Simulation summary

| crystal | space group | theory | calculated band gap [eV] |
|---|---|---|---|
| Rb2PdH4 | I4/mmm | r2SCAN+rVV10 | 2.87 |